La₅Bi₂Sb₂ (lanthanum bismuth antimonide) [C2/m] by r2SCAN+rVV10 => net moment 0.00 μB/atom